{"formula": "ZrTiBi4", "sg": "I422", "xc": "r2SCAN+rVV10", "C_abs/V of a small sphere in water (400–700 nm) [μm²/μm³]": 8.8, "C_abs/V of a small sphere in water (700–1350 nm) [μm²/μm³]": 3.2}
{"formula": "β-GaS", "sg": "P63/mmc", "lab value": "Debye temperature = 215 K (hexagonal)", "xc": "r2SCAN+rVV10", "ratio of bulk modulus to shear modulus": 1.60, "longitudinal acoustic velocity [km s⁻¹]": 4.13, "transverse wave speed cT [km s⁻¹]": 2.41, "average acoustic velocity [km s⁻¹]": 2.67, "TD [K]": 286, "κ_min [W/m-K]": 0.64}
{"formula": "strontium metavanadate (SrV₂O₆)", "sg": "Pnma, #62", "xc": "DFT-r2SCAN", "bulk elastic modulus [GPa]": 84}
{"formula": "BaPd5P3", "sg": "Cmcm", "xc": "DFT-r2SCAN", "intensity reflection coefficient at 450 nm [%]": 45, "intensity reflection coefficient at 550 nm [%]": 54, "intensity reflection coefficient at 633 nm [%]": 52, "intensity reflection coefficient at 650 nm [%]": 52}